Computed values

| Crystal | Space group | Case | Theory | Remark | Average in-plane stress (σxx + σyy)/2 (tensile > 0) [GPa] |
|---|---|---|---|---|---|
| alpha-CuGaO2 | - | -1% biaxial strain in the (0001) plane | LDA | doubtful | -3.235 |
| zinc-blende ZnS | F-43m | +2.4% biaxial strain in the (001) plane, other dimensions held | PBEsol | doubtful | 3.557 |